Calculated properties

wurtzite GaN in #186, Fe_Ga–O_N pair, charge +1, spin 5/2, about Cs symmetry, nucleus: Ga with 4 N at 1.94 to 1.95 Å, 3.2 Å from the atom with the most spin by HSE (remark: the isotropic part lacks core polarization) -> ⁶⁹Ga A-tensor eigenvalue of least magnitude 4.10 MHz, gallium-69 hyperfine parameter along the principal axis of second-strongest coupling 4.79 MHz, principal value of A(⁶⁹Ga) with the greatest magnitude 8.30 MHz